Computed values

Sn2GeSi (space group P-4m2, #115), -1% biaxial strain in the (001) plane by DFT-PBEsol => strain component in the direction normal to (001) 0.916 %
Mg7La (space group P4/mmm, #123), -1% biaxial strain in the (001) plane by DFT-PBEsol => strain component in the direction normal to (001) 1.125 %
EuCo2Si2 (space group I4/mmm, #139), -2% biaxial strain in the (001) plane by DFT-PBE => strain component in the direction normal to (001) 2.028 %
NaTmO2 (space group I41/amd), +1.5% biaxial strain in the (001) plane by DFT-PBE => strain component in the direction normal to (001) -1.485 %
tetragonal PbTiO3 (space group P4mm), +1.6% biaxial strain in the (001) plane by DFT-PBEsol => strain component in the direction normal to (001) -3.449 %
LuSi2NbO8 (space group I-4m2, #119), +1.5% biaxial strain in the (001) plane by DFT-PBEsol => strain component in the direction normal to (001) -0.815 %
BaYCu2O5 (space group P4/mmm, #123), -0.75% biaxial strain in the (001) plane by DFT-r2SCAN => strain component in the direction normal to (001) 0.707 %
LiBeP (space group P4/nmm), +0.5% biaxial strain in the (001) plane by DFT-PBE => strain component in the direction normal to (001) -0.209 %
YPbPS (space group P4/mmm, #123), -3% biaxial strain in the (001) plane by DFT-PBE => strain component in the direction normal to (001) 0.803 %
Ta3Nb4Ru7 (space group P4mm, #99), +0.75% biaxial strain in the (001) plane by DFT-PBE => strain component in the direction normal to (001) -0.979 %
defect chalcopyrite cadmium gallium telluride, +2.4% biaxial strain in the (001) plane by DFT-PBEsol => strain component in the direction normal to (001) -2.632 %
Y2PtZn (space group P4/mmm, #123), +1% biaxial strain in the (001) plane by DFT-PBE => strain component in the direction normal to (001) -0.960 %
high-temperature tetragonal niobium oxyphosphate, -1% biaxial strain in the (001) plane by DFT-PBE => strain component in the direction normal to (001) 1.376 %
BaSnNb2O6 (space group P4/mmm, #123), -2% biaxial strain in the (001) plane by DFT-PBEsol => strain component in the direction normal to (001) 1.256 %
IrPtAl2 (space group P4/mmm, #123), +1% biaxial strain in the (001) plane by DFT-PBE => strain component in the direction normal to (001) -1.446 %
L10 NiFe (space group P4/mmm, #123), +1% biaxial strain in the (001) plane by DFT-PBEsol => strain component in the direction normal to (001) -1.005 %
ZrSi4GeN8 (space group I-4, #82), -0.8% biaxial strain in the (001) plane by DFT-r2SCAN => strain component in the direction normal to (001) 1.341 %
tetragonal zirconium oxysulfide, -1% biaxial strain in the (001) plane by DFT-PBE => strain component in the direction normal to (001) 0.799 %
La2Sc2SnSi (space group I4mm), +0.5% biaxial strain in the (001) plane by DFT-PBEsol => strain component in the direction normal to (001) -0.306 %
SnGeO2 (space group P4/nmm), +1.5% biaxial strain in the (001) plane by rev-vdW-DF2 => strain component in the direction normal to (001) -0.869 %
HfTiN2 (space group P4/mmm, #123), +1.5% biaxial strain in the (001) plane by DFT-PBEsol => strain component in the direction normal to (001) -0.663 %
Ir2ZnB2 (space group I4/mmm, #139), -1.2% biaxial strain in the (001) plane by DFT-PBE => strain component in the direction normal to (001) 1.317 %
rutile GeO2 (space group P42/mnm), -1% biaxial strain in the (001) plane by DFT-PBEsol => strain component in the direction normal to (001) 0.656 %
theta-CuGa2, +4.5% biaxial strain in the (001) plane by DFT (LDA) => strain component in the direction normal to (001) -2.889 %